Simulation summary

The 119Sn Mössbauer spectrum of YTi6Sn4 (R-3m) was studied in r2SCAN, where its average Mössbauer isomer shift (IS) referenced to CaSnO3 or SnO2 equals 1.70 mm/s.
Within r²SCAN+rVV10, the Mössbauer hyperfine parameters of 119Sn in Sn6AsSe3S2 (C2/m) is found to have an average Mössbauer isomer shift (IS) referenced to CaSnO3 or SnO2 of 3.47 mm/s.
Within r2SCAN, the Mössbauer hyperfine parameters of 119Sn in Sr2ZnSn3 (Cm) is found to have an average Mössbauer isomer shift (IS) referenced to CaSnO3 or SnO2 of 1.99 mm/s.
The Mössbauer hyperfine parameters of 119Sn in CaSn2Sb2 (Cmcm) was studied in r²SCAN+rVV10, where its average Mössbauer isomer shift (IS) referenced to CaSnO3 or SnO2 equals 2.93 mm/s.
Within r2SCAN, the 119Sn Mössbauer spectrum of La2AgSn8 (P4/mmm) is found to have an average Mössbauer isomer shift (IS) referenced to CaSnO3 or SnO2 of 2.57 mm/s.
The 119Sn Mössbauer spectrum of Sn3GeSe4 (Pm) was studied in r²SCAN+rVV10, where its average Mössbauer isomer shift (IS) referenced to CaSnO3 or SnO2 equals 3.29 mm/s.
The Mössbauer hyperfine parameters of 119Sn in PaTi6Sn4 (R-3m) was studied in r2SCAN, where its average Mössbauer isomer shift (IS) referenced to CaSnO3 or SnO2 equals 1.68 mm/s.
The 119Sn Mössbauer spectrum of Ta2Ir2SnSi (Pm) was studied in r2SCAN, where its average Mössbauer isomer shift (IS) referenced to CaSnO3 or SnO2 equals 1.32 mm/s.